r2SCAN run on orthorhombic Mn3Fe (space group Pmm2, orthorhombic) finished: states at the Fermi level = 0.61 per eV per atom
r2SCAN shifted to the HSE06 gap run on tetragonal SrCu2F8 (space group I-4, tetragonal) finished: refractive index at 589 nm (across c) = 1.79, refractive index at 589 nm (along c) = 1.55
r2SCAN+rVV10 run on Mg2In4Bi3 (space group P-1) finished: plasma frequency = 4.72 eV, rms Fermi velocity = 7.77 ×10⁵ m/s, resistivity times mean free path = 18.5 ×10⁻¹⁶ Ω m², lowest plasma frequency = 4.04 eV, highest plasma frequency = 5.74 eV, resistivity times mean free path along best axis = 13.6 ×10⁻¹⁶ Ω m²
r2SCAN run on monoclinic Sr3Ce2HfN6 (space group C2/m, monoclinic) finished: electrons per atom (filled shells, N 2p) = 4.3, band centre from the valence band top (filled shells, N 2p) = -1.40 eV